According to HSE06, rhombohedral Ba₂LaTaO₆ (#148) (+0.75% uniaxial strain along [1-100]) (remark: doubtful: the cells may differ in a second way, such as a distortion that only some of them made, so their differences needn't come from the stated change) has a calculated E_gap of 5.09 eV. Experiment gives PbO (P4/nmm) a band gap of 1.9 eV (tetragonal, indirect). According to LDA, PbO (P4/nmm) has a calculated E_gap of 1.58 eV. According to HSE06, Pd6SbTe2 (I4mm) (at 2.5 GPa) has a calculated E_gap of 0.00 eV. According to HISS, MnCo6 (C2/m) has a calculated E_gap of 0.00 eV. At the PBEsol level, hexagonal Y₃Mn₂In₃ (#189) shows a calculated E_gap of 0.00 eV. At the r²SCAN level, monoclinic In₂Al₂BP₅ (#8) (+2.4% biaxial strain in the (010) plane, other dimensions held) shows a calculated E_gap of 1.01 eV. According to BEEF-vdW, BiVSe4 (C2/m) (on the lattice of BiTaSe4) has a calculated E_gap of 0.00 eV. According to WC, LiLa2FeO6 (R-3) (+1.5% uniaxial strain along [0001], other dimensions held) (remark: not the ground state) has a calculated E_gap of 0.78 eV. According to GW (G₀W₀@PBEsol), rhombohedral Ge₂S₃H₂ (#148) has a calculated E_gap of 4.18 eV. According to HSE06, CdZnSeTe (Pmm2) has a calculated E_gap of 1.53 eV. At the HISS level, hexagonal UPt₄B (#191) (+1.5% biaxial strain in the (11-20) plane, other dimensions held) shows a calculated E_gap of 0.00 eV. At the vdW-DF level, tetragonal Y₄Ir₃Au (#123) shows a calculated E_gap of 0.00 eV.